Calculated properties

Calculations on RhAl (CsCl prototype), Σ5 (310)[001] symmetric tilt GB, S on Rh site (solute at its minimum-energy site, area per solute 0.84 nm²) with DFT-r2SCAN yield a minimum S-Rh distance from the solute of 2.27 Å, a minimum S-Al distance from the solute of 2.30 Å, a Bader charge of the S solute of -1.15 e and a Voronoi cell volume of the S solute of 15.2 Å^3.